Simulation summary

According to r²SCAN, an In atom (neighbours O at 2.00, 2.06, 2.07 and 2.14 Å; nearest metal Zn at 3.34 Å; 2.29 Å from the defect) at an O vacancy (charge +2; the missing O was bonded to 1 In, 1 Ga and 1 Zn; nearest metals Zn at 1.8 Å, In at 2.3 Å, Ga at 2.5 Å, Ga at 3.5 Å and In at 4.0 Å) in underdense amorphous InGaZnO₄ of density 5.24 g/cm³ (remark: not checked against measurements; a learned potential made the glass; includes a lasting rearrangement of the glass; without the cell's charged background, about 0.2 eV higher per unit of positive charge; with the core hole its sign may differ) has an initial-state In 1s binding-energy shift (relative to its element's mean in the defect-free film) of 0.35 eV and an initial-state In 1s binding-energy shift (relative to the same atom without the defect) of 0.96 eV.
According to RPBE//rev-vdW-DF2, AlHI₂* → AlHI* + I* on the Al-terminated Ni₂Al₃(10-11) surface (remark: this method puts whole depositions too far uphill) has a reaction energy (each species adsorbed separately) of -0.42 eV.
At the harmonic transition-state theory on rev-vdW-DF2 level, CC(O)CHCO* dissociation into OCCHCO* and C* on Rh(100) (remark: this method missed its lab check on barriers) shows a log10 of the forward rate constant in s⁻¹ (200 °C) of 5.5, a log10 of the forward rate constant in s⁻¹ (300 °C) of 7.0, a log10 of the forward rate constant in s⁻¹ (400 °C) of 8.0 and a log10 of the backward rate constant in s⁻¹ (300 °C, per site at unit coverages) of 1.2.
At the r2SCAN ΔSCF on r2SCAN+rVV10 geometries level, a surface Ga atom (bonded to 3 As, and to As of the adsorbate; 0.5 Å below the adsorbate-free surface's top heavy atom) beside intact adsorbed AsH3 on pristine GaAs(110) (coverage 0.74 per nm²) (remark: its lab check passed, but had no case like this; its calibration, in a metal, may not carry over) shows a core-level Ga 2p3/2 binding energy (from the vacuum level of the adsorbate-free surface, calibrated to one measured line) of 1121.98 eV.